Simulation summary

Be/Ti co-doped zinc-blende GaN (12.5% Be and 12.5% Ti, as fractions of cation sites), stress-free, one quasi-random Ga36Be6Ti6N48 cell / r2SCAN+rVV10 / average QTAIM atomic charge of Ga 1.64 e / average QTAIM atomic charge of Ti 2.03 e / average QTAIM atomic charge of Be 1.73 e / average QTAIM atomic charge of N -1.70 e
Zn-Ge co-doped h-BN-like GaN (25% Zn, 25% Ge of cation sites), constrained to be planar, stress-free, one quasi-random Ga24Zn12Ge12N48 cell / r2SCAN+rVV10 / average QTAIM atomic charge of Ga 1.70 e / average QTAIM atomic charge of Zn 1.15 e / average QTAIM atomic charge of Ge 2.08 e / average QTAIM atomic charge of N -1.66 e
Li/Si co-doped rocksalt GaN with 2.08% Li and 4.17% Si on the cation sites, stress-free, one quasi-random Ga45Si2LiN48 cell / r2SCAN+rVV10 / average QTAIM atomic charge of Ga 1.76 e / average QTAIM atomic charge of Li 0.89 e / average QTAIM atomic charge of Si 3.11 e / average QTAIM atomic charge of N -1.80 e
gallium-doped ZrO2, antipolar orthorhombic phase (Pbca), 12.5% of cation sites doped, 3.12% of oxygen sites vacant as compensation, clamped to the polar phase's (001) plane at +2% biaxial strain, in its own lowest orientation, one quasi-random Zr28Ga4O62 cell / r2SCAN+rVV10 / average QTAIM atomic charge of Ga 1.99 e / average QTAIM atomic charge of Zr 2.68 e / average QTAIM atomic charge of O -1.34 e
wurtzite GaN alloyed with Cr at 25% of the cation sites, stress-free, one quasi-random Ga36Cr12N48 cell / r2SCAN+rVV10 / average QTAIM atomic charge of Ga 1.66 e / average QTAIM atomic charge of Cr 1.55 e / average QTAIM atomic charge of N -1.63 e
Ca/Nb co-doped zinc-blende GaN (33.3% Ca and 16.7% Nb, as fractions of cation sites), stress-free, one quasi-random Ga24Ca16Nb8N48 cell / r2SCAN+rVV10 / average QTAIM atomic charge of Ga 1.59 e / average QTAIM atomic charge of Nb 2.28 e / average QTAIM atomic charge of Ca 1.45 e / average QTAIM atomic charge of N -1.66 e